Relaxed structures from a DFT study of Zn on Hf's site near the interface of amorphous HfO2 on amorphous InGaZn4O7

They can include metastable forms and reference structures, such as a clean host or a free molecule. Learned potentials proposed many of the starting structures, and made any amorphous part.

A periodic cell (Ga22Hf79In22O314Zn89, charge +1, net moment 1 μB), relaxed in HSE06:
526
Lattice="11 11 0 -11 11 0 0 0 26.5684" pbc="T T T"
O -6.608 8.595 0.097
O 4.398 8.61 0.106
O -0.05 7.114 0.544
O -0.057 18.101 0.538
O 2.948 6.483 0.64
O 2.942 17.46 0.632
In 1.501 13.497 0.814
In 1.471 2.515 0.853
O -4.228 8.964 0.903
O 6.785 8.967 0.891
O -1.276 9.499 0.854
O -1.278 20.488 0.882
Zn 0.179 10.784 1.026
Zn 0.164 21.784 1.049
Zn -3.66 7.098 1.1
Zn -3.66 18.094 1.097
O -4.834 5.542 1.314
O -4.834 16.535 1.304
Zn -8.138 8.368 1.391
Zn 2.858 8.385 1.388
Zn -5.106 12.789 1.415
Zn 5.895 12.786 1.417
O 1.285 15.456 1.434
O 1.314 4.479 1.475
O -9.129 9.964 1.478
In -3.011 10.51 1.534
O -5.842 10.974 1.495
O 5.153 10.973 1.5
O 1.852 9.961 1.551
In 7.995 10.507 1.557
Zn 4.414 6.016 1.945
Zn 4.413 17.021 1.949
O -0.13 1.581 2.018
O -0.12 12.587 1.991
Zn -0.818 7.927 2.18
Zn -7.678 11.068 2.166
Zn 3.321 11.064 2.182
O -3.173 12.433 2.242
Zn -0.828 18.908 2.179
O 7.82 12.426 2.282
Zn -5.457 9.17 2.486
Zn 5.555 9.169 2.47
O -8.374 12.87 2.481
O 2.629 12.875 2.461
O -5.615 14.229 2.577
O 5.4 14.221 2.592
O -2.106 4.114 2.685
Zn -4.085 4.363 2.698
Ga -1.689 13.356 2.735
O -2.113 15.114 2.689
Zn -4.092 15.362 2.701
Ga -1.696 2.353 2.759
O -2.56 7.238 2.774
O -6.76 7.821 2.834
O 4.254 7.828 2.824
O -2.571 18.231 2.779
Zn 1.486 5.184 3.225
Zn 1.468 16.162 3.186
O 3.465 5.456 3.628
O -3.941 9.964 3.561
O 7.057 9.954 3.564
O 3.449 16.441 3.608
Zn 0.989 1.855 3.724
O 0.119 6.505 3.67
Zn 0.986 12.848 3.707
In -7.262 14.219 3.741
In 3.735 14.219 3.733
O 0.116 17.496 3.657
O -0.73 9.163 3.924
O -0.733 20.157 3.925
O -7.006 10.572 4.016
O 3.989 10.576 4.024
In -1.955 5.695 4.117
In -1.962 16.692 4.125
O 1.738 3.539 4.444
Zn -2.789 8.649 4.386
Zn 8.213 8.647 4.401
Zn -5.21 11.223 4.405
Zn 5.787 11.221 4.398
O 1.725 14.535 4.427
O -1.034 1.873 4.496
Ga 3.693 7.125 4.517
O -1.037 12.874 4.478
Ga 3.659 18.093 4.538
O -3.914 4.878 4.617
O 2.208 8.34 4.63
O -3.921 15.88 4.623
O 2.198 19.344 4.608
Zn -0.867 10.938 4.716
Zn 10.145 10.933 4.717
Ga 0.412 7.945 4.788
Ga 0.408 18.934 4.78
O -5.98 13.083 5.045
O 5.006 13.081 5.043
O -9.716 11.306 5.103
O 1.277 11.31 5.114
Ga -8.258 10.034 5.18
Ga 2.74 10.04 5.19
Zn -4.638 14.376 5.516
Zn 6.355 14.372 5.494
O -2.731 7.192 5.66
O -5.949 7.408 5.684
O 5.059 7.413 5.694
O -2.726 18.185 5.673
Zn 1.026 4.663 5.938
O -0.974 4.949 5.856
Zn 1.035 15.67 5.922
O -0.967 15.952 5.861
Zn -1.44 3.051 6.092
Zn -4.484 6.151 6.066
O 8.916 10.441 6.124
O -2.085 10.454 6.135
Zn -1.437 14.052 6.084
Zn -4.481 17.151 6.087
O 2.332 17.061 6.343
O 2.292 6.04 6.409
O -4.977 10.864 6.396
O 6.024 10.866 6.386
O 0.048 7.939 6.583
O 0.069 18.925 6.579
Ga 1.193 1.34 6.662
Ga 1.18 12.34 6.674
O 7.766 13.433 6.74
Zn -5.639 8.995 6.76
Zn 5.363 9 6.774
Zn -6.323 12.316 6.78
Zn 4.664 12.307 6.772
O -3.229 13.434 6.754
O 0.446 2.971 6.94
O -7.683 9.532 6.892
O 3.34 9.56 6.893
Ga 7.693 11.525 6.944
O 0.444 13.979 6.942
O -5.635 15.534 6.915
O 5.364 15.533 6.897
Ga -3.309 11.526 6.968
In -1.546 6.559 7.308
In -1.54 17.557 7.328
Zn -0.829 9.574 7.372
O -8.14 12.147 7.421
O 2.849 12.157 7.432
Zn -0.819 20.563 7.359
Zn 3.697 5.288 7.516
Zn 3.7 16.293 7.498
Zn 1.921 7.577 7.629
Zn 1.967 18.62 7.583
O 0.158 0.263 7.737
O 0.135 11.282 7.763
O -3.361 5.534 7.993
O -3.362 16.536 8.021
O -4.658 8.356 8.371
O 6.351 8.353 8.381
In -4.413 14.677 8.447
In 6.588 14.671 8.421
Ga -8.332 10.459 8.478
Ga 2.676 10.451 8.476
O -5.744 13.036 8.514
O 5.252 13.035 8.501
Zn 0.648 3.894 8.729
O -0.319 5.585 8.728
Zn 0.646 14.883 8.737
O -1.613 8.411 8.778
O -3.287 11.271 8.778
O 7.715 11.273 8.753
O -0.34 16.555 8.755
O -1.603 19.392 8.753
O 2.609 4.145 8.947
O 3.505 6.892 8.905
O 1.481 9.066 8.852
O 2.611 15.149 8.916
O 3.509 17.892 8.888
O 1.494 20.063 8.861
Zn -7.669 13.357 9.219
Zn 3.327 13.358 9.211
Ga 0.261 0.922 9.461
Zn -6.371 8.371 9.472
Zn 4.642 8.355 9.485
Ga 0.274 11.921 9.489
In -4.273 6.475 9.593
O -6.796 10.267 9.61
O 4.222 10.258 9.596
Zn -5.242 11.545 9.62
Zn 5.776 11.539 9.587
In -4.249 17.468 9.643
O -0.302 2.591 9.826
In -3.295 9.355 9.83
In 7.715 9.352 9.804
O -8.941 11.773 9.844
O 2.073 11.749 9.853
O -0.229 13.593 9.907
O 5.359 15.911 10.039
O -5.632 15.905 10.058
In -0.07 8.951 10.283
In -0.065 19.93 10.277
O 10.131 10.866 10.392
Zn 8.276 12.376 10.433
O -3.619 14.128 10.432
O 7.371 14.136 10.402
In 3.323 5.509 10.486
Ga -0.734 5.933 10.454
O -0.852 10.889 10.457
Zn -2.731 12.362 10.476
In 3.308 16.494 10.463
Ga -0.722 16.904 10.489
O -2.582 6.139 10.867
O -4.925 8.003 10.867
O 6.058 7.99 10.887
O -2.565 17.113 10.915
O 4.063 13.121 11.044
O 0.501 7.141 11.073
O -4.087 10.997 11.116
O 6.927 10.998 11.089
O -6.927 13.118 11.056
O 0.518 18.123 11.073
Zn -5.422 14.362 11.388
Zn 5.572 14.359 11.36
O -2.064 8.896 11.538
In -7.672 11.012 11.538
In 3.387 11.008 11.511
O -2.069 19.867 11.493
Zn -2.589 4.287 11.635
O -0.593 4.581 11.716
Zn -2.568 15.264 11.671
Zn -0.223 2.658 11.784
O -0.569 15.55 11.761
O -9.393 9.828 11.938
O 1.639 9.82 11.916
Zn -0.2 13.618 11.87
O 2.282 4.653 12.112
O 3.699 6.928 12.115
O 2.305 15.578 12.1
O 3.714 17.914 12.093
Zn 2.052 18.975 12.148
Zn 2.034 7.952 12.165
Zn 9.424 10.627 12.234
Zn -1.588 10.627 12.306
O -1.905 12.614 12.348
O 9.094 12.619 12.296
Zn -8.245 13.723 12.411
Zn -2.719 7.374 12.519
Zn 2.772 13.66 12.487
Ga -5.831 7.975 12.558
Ga 5.154 7.973 12.6
O -6.289 9.759 12.591
O 4.74 9.776 12.588
Zn -2.701 18.395 12.563
Zn 6.412 10.808 12.938
O 1.035 1.86 12.983
Zn -4.662 10.845 12.956
Zn 0.53 5.528 13.072
Zn 0.547 16.484 13.102
O 1.002 12.792 13.177
O 5.154 15.034 13.167
O -5.874 15.058 13.178
O -4.467 7.076 13.445
O 6.534 7.055 13.45
O 3.773 12.014 13.431
O -7.258 11.98 13.454
O -2.839 4.126 13.563
Zn 1.072 10.794 13.586
O -2.812 15.123 13.605
Zn 3.511 16.16 13.578
Zn 3.461 5.183 13.663
Zn -9.972 10.897 13.688
O 1.303 7.241 13.801
O 6.564 12.63 13.796
O -4.461 12.673 13.777
O 1.386 18.159 13.764
O -1.48 6.675 13.867
Ga -2.72 13.296 13.914
Ga 8.286 13.292 13.865
O -1.447 17.667 13.904
O -0.801 20.988 13.875
Zn -4.529 5.114 14.04
O -0.796 10.091 14.017
Zn -4.521 16.107 13.996
O 7.171 9.608 14.301
O -3.824 9.681 14.341
O 2.957 3.251 14.416
Zn -0.405 8.175 14.425
Zn -0.26 19.14 14.353
O 2.965 14.218 14.49
O -0.059 4.294 14.612
Zn -6.945 10.316 14.618
Zn 4.131 10.314 14.572
O 4.481 8.262 14.726
Hf -6.201 13.282 14.691
Hf 4.848 13.285 14.691
O -0.062 15.298 14.681
O -6.436 8.29 14.774
O -8.838 9.761 14.881
O 2.211 9.945 14.903
Hf 1.14 2.723 14.991
Hf 1.146 13.768 15.092
O 9.32 12.544 15.185
O -1.648 12.569 15.239
Hf -1.725 5.254 15.312
Hf 2.491 7.865 15.423
Hf 8.757 10.326 15.388
Hf -2.318 10.446 15.439
Hf -1.74 16.276 15.371
O 3.194 16.861 15.362
Hf 2.573 18.783 15.394
O 3.026 5.888 15.467
Hf -4.476 7.924 15.522
Hf 6.507 7.876 15.533
O -3.692 5.991 15.642
O -10.022 11.894 15.619
O -3.735 16.919 15.633
O -6.332 11.735 16.031
O 4.776 11.743 16.036
O -5.914 14.836 16.031
O 5.194 14.857 15.994
O -2.297 8.547 16.136
O -2.516 19.339 16.118
O -2.814 3.771 16.204
O 0.534 8.156 16.172
O 0.659 18.886 16.168
O -2.829 14.768 16.271
O -3.666 11.66 16.388
O 1.05 12.308 16.429
O 7.555 11.471 16.551
O -0.717 20.965 16.596
O 1.821 3.362 16.812
Zn 1.954 10.49 16.839
O 1.821 14.704 16.829
Hf -9.68 10.317 16.889
O -5.643 6.58 16.998
O 5.368 6.591 17.011
O -5.058 9.141 17.022
O 5.886 9.128 17.017
Hf 3.351 4.707 17.112
O -1.214 5.997 17.093
Hf 3.498 15.828 17.078
O -8.09 8.818 17.173
O 2.933 8.763 17.199
Hf 8.751 13.083 17.218
O -1.182 16.976 17.187
O -1.241 10.625 17.318
Hf -2.398 13.07 17.27
Hf -4.352 4.732 17.376
Hf -4.445 15.764 17.388
Hf -0.869 19.024 17.488
Hf -0.795 7.914 17.618
Hf -5.21 11.129 17.651
Hf 5.871 11.095 17.677
O -0.758 3.494 18.048
O -9.033 11.731 18.092
O -0.872 11.787 18.098
Hf -6.516 7.963 18.171
Hf 4.482 7.952 18.188
O -0.819 14.316 18.169
O -0.837 1.017 18.276
O 2.289 11.789 18.258
Hf 1.028 13.43 18.334
O 7.278 13.893 18.326
O 2.963 6.257 18.361
O -3.789 13.968 18.391
O 3.016 17.313 18.351
Hf 0.908 2.318 18.518
O -6.16 15.293 18.486
O 4.928 15.299 18.472
O 0.334 20.417 18.64
O -3.313 5.82 18.786
O -3.356 16.868 18.763
O -2.389 8.548 18.861
O 0.131 9.265 18.892
O -3.476 11.388 18.868
O -2.238 19.673 18.915
O -6.279 9.896 18.95
O 4.742 9.917 18.977
O 7.506 11.305 19.01
O 2.285 3.816 19.224
Hf -1.419 5.073 19.201
O 0.177 6.621 19.164
O -5.931 12.498 19.194
O 5.148 12.524 19.222
O 2.338 14.823 19.237
Hf -1.52 16.081 19.214
O 0.336 17.907 19.331
Hf -1.704 10.435 19.581
Hf 9.364 10.612 19.571
O -5.423 7.398 19.829
O 5.618 7.441 19.839
Hf 1.813 5.682 20.089
Hf -6.844 14.238 20.073
Hf 4.223 14.278 20.069
Hf 1.832 16.69 20.1
Hf -3.38 7.574 20.265
Hf 7.652 7.692 20.277
Hf -3.811 12.99 20.334
Hf 7.222 13 20.323
O -2.34 3.611 20.399
O 0.637 13.007 20.363
O -2.405 14.696 20.445
Hf 1.051 19.763 20.379
O 0.624 1.981 20.515
Hf 1.129 8.934 20.532
O 2.403 10.469 20.526
Hf -6.664 10.967 20.548
O -8.614 10.304 20.567
Hf 4.399 11.024 20.569
O 2.705 7.588 20.653
O -1.982 12.176 20.674
O -0.063 15.679 20.678
O 2.705 18.561 20.716
O -0.059 4.639 20.769
O 8.988 12.114 20.853
O -2.003 17.411 20.896
O -2.016 6.36 20.96
O -0.151 10.43 21.113
O -5.142 14.418 21.092
O 5.92 14.441 21.106
O -0.134 21.329 21.058
O 3.54 4.987 21.184
O -2.635 9.483 21.232
O -7.675 12.66 21.176
O 3.39 12.74 21.175
O 3.572 16.007 21.211
O 8.339 9.509 21.284
O -4.824 11.469 21.366
O 6.184 11.531 21.448
Hf -0.943 13.742 21.475
Hf -0.98 2.722 21.588
Hf -6.325 7.364 21.683
Hf 4.681 7.389 21.671
Hf -9.426 11.704 21.84
Hf 1.593 11.877 21.802
O -6.312 9.439 21.886
O 4.713 9.457 21.875
O -4.302 7.986 22.143
O -0.051 7.976 22.055
O -0.052 18.967 22.062
O 6.703 7.972 22.151
O 1.386 5.925 22.319
O 1.374 16.889 22.315
Hf -0.79 5.864 22.486
Hf -0.807 16.893 22.465
O -5.228 5.884 22.637
O 5.722 5.88 22.633
O -3.231 13.469 22.623
Hf -4.44 10.019 22.708
Hf 6.607 10.02 22.705
O 7.846 13.526 22.681
Hf -1.128 9.835 22.845
O 1.655 9.676 22.916
O -0.163 12.225 22.897
O 1.689 14.168 22.852
Hf -4.476 15.061 22.941
Hf -1.113 20.848 22.854
O -0.159 1.145 22.95
O 1.734 3.245 22.976
O -9.396 9.71 23.008
Hf 6.537 15.059 22.986
Hf 2.948 4.675 23.136
O -0.728 14.934 23.147
Hf 2.9 15.612 23.126
O -0.703 3.922 23.222
O 3.558 7.263 23.357
O -2.741 16.489 23.406
O 3.569 18.268 23.372
Hf 1.543 18.687 23.438
O -2.728 5.463 23.468
Hf 1.526 7.684 23.461
O -2.728 10.87 23.51
O 8.282 10.867 23.561
O -6.386 14.478 23.623
O 4.598 14.478 23.617
O 2.408 11.969 23.732
O -2.168 8.252 23.775
O -8.645 11.977 23.78
O -2.168 19.253 23.776
Hf -3.895 7.067 24.084
Hf -3.901 18.071 24.091
O -5.285 11.568 24.191
O 5.723 11.6 24.241
Hf 0.54 2.456 24.5
O -0.05 6.711 24.482
O -4.943 8.878 24.487
O 6.06 8.89 24.485
Hf 0.484 13.475 24.471
O -0.048 17.717 24.459
Hf -3.271 12.492 24.604
Hf 7.761 12.494 24.645
O -0.198 9.653 24.698
O -0.236 20.671 24.749
Hf -6.952 12.874 24.841
Hf 4.068 12.868 24.843
O 2.44 16.651 24.829
Zn -1.868 4.118 24.913
O 2.444 5.677 24.855
Hf 1.851 10.431 24.923
O -3.824 14.568 24.927
Zn -1.888 15.137 24.861
Hf -9.167 10.415 24.997
O 7.162 14.548 24.98
O -1.459 2.089 25.115
O -1.482 13.084 25.075
O -5.402 6.103 25.245
O 5.591 6.113 25.244
O 2.159 8.426 25.257
O 2.133 19.389 25.264
Hf -7.099 7.131 25.456
Hf 3.903 7.154 25.457
O 2.361 13.915 25.521
O 2.403 2.893 25.6
Hf -1.153 8.092 25.64
Hf -1.153 19.087 25.637
O -7.335 11.011 25.737
O 3.649 11.015 25.744
O -0.052 15.12 25.693
O -0.009 4.089 25.757
O -2.809 7.004 25.904
O -2.814 17.986 25.896
O 0.824 0.874 26.048
Hf -5.447 10.168 26.045
O 0.826 11.868 26.003
Hf 5.557 10.181 26.051
Zn -5.09 15.39 26.242
O -3.718 11.356 26.264
O 7.276 11.386 26.31
O -5.87 13.582 26.346
Zn 5.895 15.391 26.265
Hf 1.087 5.633 26.406
O 5.061 13.608 26.387
Hf 1.076 16.63 26.377
